LaFeSi2 in R-3m, (11-20) facet, 3.9 Å thick layer | r2SCAN (remark: doubtful: it includes the strain energy of another functional's geometry) | surface energy: 1.26 J m-2
FrAt in Pm-3m | TASK | calculated minimum direct energy gap: 5.215 eV
ordered Hf0.25Zr0.75P in Pm-3m, neutral P-on-Hf antisite defect, 32 atoms per supercell, pure elements as reference | PBEsol (remark: doubtful) | defect formation energy: 3.76 eV
ScSb5Se6Te3, 2D sheet | AM05 (remark: doubtful) | E_vac − E_CBM: 3.81 eV
Hf2ZrSiC4 in P3m1, (11-20) facet, 5.2 Å thick layer | HSE12s (remark: doubtful: it includes the strain energy of another functional's geometry) | surface energy: 1.91 J m-2
Ti2TaW3N6 in Pmm2, neutral vacancy on the N sublattice (next to 2 Ti and 4 W), 24 atoms per supercell, pure elements as reference | r2SCAN | defect formation energy: 3.47 eV
WMo11 in Immm, neutral vacancy on the Mo sublattice (site 3 of 5), 24-atom host supercell, Mo-rich regime | r²SCAN+SOC | defect formation energy: 3.32 eV
La2HfZrPt2 in Ibam | r²SCAN+SOC | near-Fermi-level density of states (DOS, window half-width ≈ 0.4 eV): 0.807 states/eV per atom